Computed values

Cu3AlTe4 (space group P-43m), Ga_Al center, 1 in 4; r2SCAN; length of lattice vector a 5.828 angstrom; mean dopant–neighbour distance over the 10 closest atoms 2.843 angstrom; relative change in volume per atom -0.068 %
ordered KSbSe0.5Te1.5 (space group P1), V_Sb^{×} center (site 1 of 2), 32-atom cell, from the pure elements; optB88-vdW (remark: doubtful: it includes the strain energy of another functional's geometry); E_form 1.91 eV
Tl4PbTe3 (space group I4/mcm), Sb_Te center (8-fold site), 1 in 12; r2SCAN; length of lattice vector a 8.951 angstrom; cell parameter along the c axis 13.18 angstrom; mean dopant–neighbour distance over the 8 closest atoms 3.294 angstrom; relative change in volume per atom -1.164 %
Sr4Mg3Zn2 (110) surface (space group C2/m), 8.5 Å film; r2SCAN; average nearest-neighbor distance ⟨dNN⟩ 3.015 angstrom; z_max − z_min of the slab's atomic positions 7.772 angstrom; minimum nearest-neighbour distance 2.740 angstrom